Formula, experiment, Functional, Remark, Result
ScAuSn(110) deposited on BP(110), -, r²SCAN+rVV10 with HSE06 band edges, -, VBO (ScAuSn − BP) 0.837 eV; CBO (ScAuSn − BP) -0.958 eV
CaNb2O4(100) deposited on SrS(100), -, r²SCAN+rVV10 with HSE06 band edges, -, VBO (CaNb2O4 − SrS) 2.42 eV; CBO (CaNb2O4 − SrS) 1.10 eV
GaSb(110) deposited on Ag2O3(010), -, r²SCAN+rVV10 with HSE06 band edges, -, VBO (GaSb − Ag2O3) 1.71 eV; CBO (GaSb − Ag2O3) 0.622 eV
TiO2(100) [P42/mnm] deposited on CuRhO2(01-12), -, r²SCAN+rVV10 with HSE06 band edges, -, VBO (TiO2 − CuRhO2) -1.60 eV; CBO (TiO2 − CuRhO2) -0.518 eV
Pnma Sb2Se3(100) on F-43m ZnSe(110), -, r²SCAN+rVV10 with HSE06 band edges, -, VBO (Sb2Se3 − ZnSe) -0.115 eV; CBO (Sb2Se3 − ZnSe) -1.12 eV
CuSbS2(001) deposited on CdZnTe2(001) [zincblende (100)], -, r²SCAN+rVV10 with HSE06 band edges, -, VBO (CuSbS2 − CdZnTe2) -0.530 eV; CBO (CuSbS2 − CdZnTe2) -0.420 eV
Ge(100) deposited on Ba2CaWO6(001), -, r²SCAN+rVV10 with HSE06 band edges, -, VBO (Ge − Ba2CaWO6) 3.49 eV; CBO (Ge − Ba2CaWO6) -0.0850 eV
cubic CdS(111)A deposited on Bi2Se3O10(100), -, r²SCAN+rVV10 with HSE06 band edges, -, VBO (CdS − Bi2Se3O10) 1.30 eV; CBO (CdS − Bi2Se3O10) -1.28 eV
BaS(100) deposited on Te(10-10), -, r²SCAN+rVV10 with HSE06 band edges, -, VBO (BaS − Te) -1.23 eV; CBO (BaS − Te) 1.42 eV
"P-6m2 GaSe(0001) on P63mc ZnO(0001)B, fit 2", -, r²SCAN+rVV10 with HSE06 band edges, -, VBO (GaSe − ZnO) 0.268 eV; CBO (GaSe − ZnO) -0.473 eV
Pnma NdRhO3(001) on P-4m2 HgCdTe2(100) [zincblende (110)], -, r²SCAN+rVV10 with HSE06 band edges, 4f levels left out, VBO (NdRhO3 − HgCdTe2) -0.604 eV; CBO (NdRhO3 − HgCdTe2) 1.23 eV
CaTe(100) deposited on SrO(100), -, r²SCAN+rVV10 with HSE06 band edges, -, VBO (CaTe − SrO) 1.74 eV; CBO (CaTe − SrO) -1.01 eV
Cs2TeCl6(100) deposited on monoclinic HfZrO4(001) [ferroelectric hafnia (100)], -, r²SCAN+rVV10 with HSE06 band edges, -, VBO (Cs2TeCl6 − HfZrO4) 0.759 eV; CBO (Cs2TeCl6 − HfZrO4) -1.77 eV
P21/c La2SiO5(010) on P42/mnm TiO2(100), -, r²SCAN+rVV10 with HSE06 band edges, -, VBO (La2SiO5 − TiO2) 0.369 eV; CBO (La2SiO5 − TiO2) 3.24 eV
K2PtS2(001) deposited on AgInSe2(110), -, r²SCAN+rVV10 with HSE06 band edges, -, VBO (K2PtS2 − AgInSe2) 0.857 eV; CBO (K2PtS2 − AgInSe2) 2.38 eV
Pr2O2Se(01-11) deposited on Cu3VSe4(100), -, r²SCAN+rVV10 with HSE06 band edges, 4f levels left out, VBO (Pr2O2Se − Cu3VSe4) -0.282 eV; CBO (Pr2O2Se − Cu3VSe4) 1.02 eV
Ba3In2O6(001) deposited on LaSeF(10-10), -, r²SCAN+rVV10 with HSE06 band edges, -, VBO (Ba3In2O6 − LaSeF) -0.636 eV; CBO (Ba3In2O6 − LaSeF) -0.968 eV
KF(100) deposited on monoclinic Ga2O3(100), -, r²SCAN+rVV10 with HSE06 band edges, -, VBO (KF − Ga2O3) -1.88 eV; CBO (KF − Ga2O3) 2.35 eV
Li2PdO2(001) deposited on monoclinic Ga2O3(100), -, r²SCAN+rVV10 with HSE06 band edges, -, VBO (Li2PdO2 − Ga2O3) 1.71 eV; CBO (Li2PdO2 − Ga2O3) 0.789 eV
CdTe(100) deposited on CaO2(001), -, r²SCAN+rVV10 with HSE06 band edges, -, VBO (CdTe − CaO2) 1.71 eV; CBO (CdTe − CaO2) -2.11 eV
"InI(001) deposited on CdAs2(100), fit 2", -, r²SCAN+rVV10 with HSE06 band edges, -, VBO (InI − CdAs2) -0.101 eV; CBO (InI − CdAs2) 0.406 eV
R-3m Ba3As2O8(01-12) on Cmcm AgCuS(010), -, r²SCAN+rVV10 with HSE06 band edges, -, VBO (Ba3As2O8 − AgCuS) -2.73 eV; CBO (Ba3As2O8 − AgCuS) 2.41 eV
P42/nmc ZrO2(100) on P63mc GaN(11-20), "the interface of GaN with ZrO2: valence band offset = 1 eV (GaN's edge is the higher, film, ZrO2 by atomic layer deposition, XPS), conduction band offset = 1.2 eV (ZrO2's edge is the higher, film, ZrO2 by atomic layer deposition, XPS)", r²SCAN+rVV10 with HSE06 band edges, -, VBO (ZrO2 − GaN) -1.99 eV; CBO (ZrO2 − GaN) 0.504 eV
Bi2O2Se(103) deposited on cubic ZnS(110), -, r²SCAN+rVV10 with HSE06 band edges, -, VBO (Bi2O2Se − ZnS) 0.611 eV; CBO (Bi2O2Se − ZnS) -1.84 eV
"InGaP2(100) [zincblende (110)] deposited on Na2HgO2(001), fit 2", -, r²SCAN+rVV10 with HSE06 band edges, -, VBO (InGaP2 − Na2HgO2) 1.53 eV; CBO (InGaP2 − Na2HgO2) 0.515 eV
GaAs(110) deposited on Mg2Si(111), -, r²SCAN+rVV10 with HSE06 band edges, -, VBO (GaAs − Mg2Si) -0.375 eV; CBO (GaAs − Mg2Si) 0.394 eV
Na3P(0001) deposited on ZnTiO3(0001), -, r²SCAN+rVV10 with HSE06 band edges, -, VBO (Na3P − ZnTiO3) 2.26 eV; CBO (Na3P − ZnTiO3) -1.35 eV
Fm-3m PbS(110) on R3m GeTe(11-20), -, r²SCAN+rVV10 with HSE06 band edges, -, VBO (PbS − GeTe) -0.580 eV; CBO (PbS − GeTe) -0.842 eV
"cubic SrZrO3(110) deposited on TiO2(110) [P42/mnm], fit 2", -, r²SCAN+rVV10 with HSE06 band edges, -, VBO (SrZrO3 − TiO2) -0.649 eV; CBO (SrZrO3 − TiO2) 0.825 eV
Pnma Sb2Se3(100) on F-43m CdTe(110), -, r²SCAN+rVV10 with HSE06 band edges, -, VBO (Sb2Se3 − CdTe) -0.211 eV; CBO (Sb2Se3 − CdTe) -0.162 eV
Pnma MoO3(100) on P21/m Zn3Mo2O9(001), -, r²SCAN+rVV10 with HSE06 band edges, -, VBO (MoO3 − Zn3Mo2O9) -2.01 eV; CBO (MoO3 − Zn3Mo2O9) -3.21 eV
I41/amd CaCrO4(101) on F-43m InP(100), -, r²SCAN+rVV10 with HSE06 band edges, -, VBO (CaCrO4 − InP) -3.06 eV; CBO (CaCrO4 − InP) -0.884 eV